DFT results

Within PBEsol, Zn at the Σ3(110) twist GB in bcc Mo (solute coverage 1.19 atoms/nm²) (remark: the same calculation in r2SCAN missed its lab check) is found to have an impurity segregation energy at its preferred segregation site, relative to its preferred site in bulk molybdenum (negative if bound) of -0.12 eV.